Crystal	Symmetry	System	Functional	Remark	Result
praseodymium pentaphosphide	P21/m	electron transport	r²SCAN with spin–orbit coupling	The undoped crystal's own electrons and holes change the coefficient by 10 μV/K or more up to 10¹⁸ per cm³ at 300 K, up to 10¹⁹ at 600 K and up to 10²⁰ at 900 K, and the second set's often at heavier doping and lower temperature too. Those values hang on the gap, and on giving electrons and holes the same relaxation time. r2SCAN usually makes a gap too narrow. In the DFT code and without spin-orbit coupling, HSE06 gives these bands a gap of 0.53 eV	highest power factor over relaxation time (300 K) 3.4 ×10¹⁰ W/(m K² s); highest power factor over relaxation time (600 K) 9.9 ×10¹⁰ W/(m K² s); highest power factor over relaxation time (900 K) 19 ×10¹⁰ W/(m K² s)
NaScSi2O6	C2/c	-	r²SCAN	without LO-TO splitting	highest zone-center phonon frequency 1030 cm⁻¹
MnOSe	Pnma	temp. 300 K	r²SCAN+rVV10	-	lattice thermal conductivity within one 100 nm grain (a) 18 W/(m K); lattice thermal conductivity within one 100 nm grain (b) 24 W/(m K); lattice thermal conductivity within one 100 nm grain (c) 1.1 W/(m K)
SrCaZnAs2	Cmc21	p-type carriers	r²SCAN with spin–orbit coupling	The undoped crystal's own electrons and holes change the coefficient by 10 μV/K or more up to 10¹⁸ per cm³ at 900 K, and the second set's often at heavier doping and lower temperature too. Those values hang on the gap, and on giving electrons and holes the same relaxation time. r2SCAN usually makes a gap too narrow. HSE06 gives these bands a gap of 1.24 eV	Seebeck coefficient at 900 K (doping 1e+18 per cm³) 577 μV/K; Seebeck coefficient at 900 K (doping 1e+19 per cm³) 412 μV/K; Seebeck coefficient at 900 K (doping 1e+20 per cm³) 229 μV/K; Seebeck coefficient at 900 K (doping 1e+21 per cm³) 96 μV/K
Al4B6O15	R3	temp. 600 K	r²SCAN	-	lattice thermal conductivity 6.5 W/(m K); isotopically pure lattice thermal conductivity 6.5 W/(m K); lattice thermal conductivity in 100 nm grains 4.9 W/(m K); lattice thermal diffusivity 1.9 mm²/s; isochoric heat capacity 3.41 MJ/(m³ K); heat capacity weighted anharmonic linewidth percent of frequency 1.9
Li6CuB4O10	P-1	temp. 300 K	r²SCAN	-	lattice thermal conductivity within one 100 nm grain (a) 3.2 W/(m K); lattice thermal conductivity within one 100 nm grain (b) 2.9 W/(m K); lattice thermal conductivity within one 100 nm grain (c) 3.0 W/(m K)
Pb4IF7	Cmcm	-	r²SCAN	-	calculated least direct gap 3.76 eV; calculated band gap with spin-orbit coupling 2.95 eV
rock-salt cesium fluoride	-	electron transport	HSE06 with spin–orbit coupling	-	highest power factor over relaxation time (with a coefficient of at least 100 microvolt per K, 300 K) 2.7 ×10¹⁰ W/(m K² s); highest power factor over relaxation time (with a coefficient of at least 100 microvolt per K, 600 K) 28 ×10¹⁰ W/(m K² s)
rubidium vanadyl phosphate	P212121	temp. 300 K	r²SCAN+U	-	frequency below which heat is carried in 100 nm grains (50%) 43 cm-1; frequency below which heat is carried in 100 nm grains (90%) 327 cm-1
Ti7TaN8	Fm-3m	-	r²SCAN	-	mean on site force constant (Ti) 178 N/m; mean on site force constant (Ta) 259 N/m; mean on site force constant (N) 238 N/m
Hf7TiO16	P-1	-	r²SCAN	-	mean on site force constant (Hf) 384 N/m; mean on site force constant (Ti) 300 N/m; mean on site force constant (O) 231 N/m
GaSe2	P-1	-	r²SCAN+rVV10	-	volume 25.6 Å³ per atom